Within RPBE+D3, CuGaBr<sub>4</sub> in P2/m (remark: doubtful: it includes the strain energy of another functional's geometry) is found to have a formation energy per atom of -0.68 eV atom⁻¹.
An ultrathin sheet of GeCrTe<sub>3</sub> was studied in HSE03, where its E<sub>vac</sub> − E<sub>CBM</sub> equals 4.42 eV.
CsCl-type ruthenium aluminide was studied in revPBE+SOC, where its density of states N(E) averaged over approximately E<sub>F</sub> ± 0.2 eV equals 0.773 states/eV per atom and its Fermi velocity averaged over the Fermi surface equals 5.555 10⁵ m/s.
Within rSCAN, IrNi<sub>3</sub>Si<sub>4</sub> in Pm (remark: doubtful: it includes the strain energy of another functional's geometry) is found to have a formation energy per atom of -0.54 eV atom⁻¹.
Within PBE+D3(BJ), SnNbS<sub>2</sub>Se<sub>2</sub> in P3m1 (at 2 GPa) is found to have a computed bandgap energy of 0.00 eV.
Within DFT-PBE, Mg<sub>3</sub>ZnO<sub>4</sub> in Pm-3m (+1.6% biaxial strain in the (001) plane, other dimensions held) (remark: without LO-TO splitting) is found to have a highest optical phonon frequency at Γ of 499 cm-1.
In3AlO6 in R3 (+0.8% biaxial strain in the (0001) plane) was studied in SevenNet-l3i5 (machine-learned potential), where its atomic volume equals 12.1 Å³ per atom.
NbSnSe<sub>2</sub>Te<sub>2</sub> in P2/m (-1.5% biaxial strain in the (001) plane) was studied in rev-vdW-DF2, where its atomic volume equals 28.0 Å³ per atom.